Computed values

Al4P3As [R3m], +1.5% shear strain between [0001] and [11-20] | PBE | mean distance to the nearest neighbour 2.392 Å | shortest distance from Al to its first shell of neighbours 2.384 Å | longest distance from Al to its first shell of neighbours 2.475 Å
LuAlTa2O8 [P2], on the lattice of LuScTa2O8 | mBJ | calculated band gap 4.83 eV
AcH2 [Fm-3m] | PBEsol | volume 16.6 Å³ per atom
PbCdSeTe [R3m], ε_[0001] = -0.8%, uniaxial | LDA | energy relative to the unstrained cell 0.253 meV/atom | uniaxial stress, positive in tension -0.385 GPa
GaB3P4 [P-43m] | AM05 | formation energy -0.24 eV per atom
AlB6N7 [Fmm2], at 4 GPa | r2SCAN+D3(BJ) | hole mass (harmonic mean over directions) 1.092 m_e
ordered In0.75Ga0.25S, 2D sheet, biaxial in-plane strain ε = -1% | PBEsol (remark: doubtful) | ionization potential 6.48 eV
PbPdS2 [Imma], at 4 GPa | PW91 | volume 20.9 Å³ per atom
Hg-Al compound HgAl5 [P-6m2] | PBEsol | formation energy 0.09 eV per atom
Ga4ISe2S [Cm] | PW91 (remark: doubtful: it includes the strain energy of another functional's geometry) | formation energy -0.35 eV per atom
TlMnW2O8 (thallium manganese tungsten oxide) [P2/c] | PBE+U | calculated gap between filled and empty bands at the mesh's k-points, which can be wider than the band gap (0 if under 0.1 eV) 0.00 eV
KCu3VS4 [P-43m] | PBEsol | density of states within about 0.2 eV of the Fermi level 0.465 states/eV per atom | spin polarisation near the Fermi level 99.94 % | largest spin moment on one atom 0.786 μB
cubic perovskite BaTiO3, +3.6% [001]/[110] shear strain | CHGNet 0.3.0 (machine-learned potential) | energy relative to the unstrained cell 4.978 meV/atom | shear stress 3.400 GPa
BaPbZr2O6 (barium lead zirconium oxide) [Pmm2], ε_[001] = +0.5%, uniaxial | PBEsol | lattice constant a 4.145 Å | lattice constant b 5.872 Å | lattice constant c 5.961 Å | density 7.129 g/cm³ | mean distance to the nearest neighbour 2.162 Å | shortest distance from Zr to its first shell of neighbours 2.003 Å
LiZnN (lithium zinc nitride) [P42/mmc] | SCAN (remark: doubtful: it includes the strain energy of another functional's geometry) | energy relative to the F-43m order 102.4 meV/atom
DyPdBi [F-43m] | PBEsol (remark: not the ground state) | net magnetic moment 1.59 μB per atom